Simulation summary

At the DFT (r2SCAN) level, the Y-Rh-Sn compound Y₄Rh₇Sn₆ [Im3̄m] shows a mean Bader charge (Y) of 1.74 e, a mean Bader charge (Rh) of -0.95 e and a mean Bader charge (Sn) of -0.05 e. At the DFT (r2SCAN) level, SrSiTeO₆ [P312] shows a mean Bader charge (Sr) of 1.72 e, a mean Bader charge (Si) of 3.31 e, a mean Bader charge (Te) of 3.43 e and a mean Bader charge (O) of -1.41 e. At the r2SCAN+U level, magnesium titanium oxide (MgTi₅O₁₀) [P2₁/m] shows a mean Bader charge (Mg) of 1.77 e, a mean Bader charge (Ti) of 2.26 e and a mean Bader charge (O) of -1.31 e. At the DFT (r2SCAN) level, manganese nickel copper nitride (Mn₂NiCuN) [P4/mmm] shows a mean Bader charge (Mn) of 0.89 e, a mean Bader charge (Ni) of 0.18 e, a mean Bader charge (Cu) of -0.44 e and a mean Bader charge (N) of -1.52 e. According to DFT (r2SCAN), lanthanum titanium nitride (LaTiN₂) [P4/nmm] has a mean Bader charge (La) of 1.56 e, a mean Bader charge (Ti) of 1.91 e and a mean Bader charge (N) of -1.74 e. According to DFT (r2SCAN), calcium nickel iridium antimonide (Ca₂Ni₄IrSb₃) [P4̄m2] has a mean Bader charge (Ca) of 1.42 e, a mean Bader charge (Ni) of -0.29 e, a mean Bader charge (Ir) of -0.88 e and a mean Bader charge (Sb) of -0.27 e. According to r2SCAN+U, thulium molybdenum oxide (TmMoO₄) [C2/c] has a mean Bader charge (Tm) of 2.27 e, a mean Bader charge (Mo) of 2.61 e and a mean Bader charge (O) of -1.22 e. According to DFT (r2SCAN), the Hf-Ir-Sn compound HfIrSn [P6̄2m] has a mean Bader charge (Hf) of 1.76 e, a mean Bader charge (Ir) of -1.96 e and a mean Bader charge (Sn) of 0.20 e.